Computed values

At the r²SCAN+U level, trigonal Ba3Al2UO8 (P-3m1, No. 164) shows an enthalpy of formation of -3.30 eV per atom. At the DFT-r2SCAN level, monoclinic Fe3CoAs8 (P2/m, No. 10) shows an enthalpy of formation of -0.17 eV per atom. According to DFT-r2SCAN, tetragonal Hf2ZrTiN (P4/mmm, No. 123) has an enthalpy of formation of -0.76 eV per atom. At the r²SCAN+rVV10 level, CuMnInSe3 (Cm) shows an enthalpy of formation of -0.64 eV per atom. At the DFT-r2SCAN level, Sr2SiF8 (C2/m) shows an enthalpy of formation of -3.89 eV per atom. At the DFT-r2SCAN level, orthorhombic MgAlB4 (Pbam, No. 55) shows an enthalpy of formation of -0.14 eV per atom. At the r²SCAN+U+rVV10 level, monoclinic RbMnFeCl5 (C2/c, No. 15) shows an enthalpy of formation of -1.62 eV per atom. At the DFT-r2SCAN level, Ti3Mo2Pt (Cmmm) shows an enthalpy of formation of -0.47 eV per atom. At the DFT-r2SCAN level, tetragonal Ca4LaGa5 (P4/mmm, No. 123) shows an enthalpy of formation of -0.51 eV per atom. At the DFT-r2SCAN level, tetragonal ZrNi2Ir (P4/mmm, No. 123) shows an enthalpy of formation of -0.56 eV per atom. At the r²SCAN+rVV10 level, orthorhombic RbNa2LiI4 (Cmcm, No. 63) shows an enthalpy of formation of -1.50 eV per atom. According to r²SCAN+rVV10, triclinic C18H11BF5NO (P-1, No. 2) has an enthalpy of formation of -0.50 eV per atom.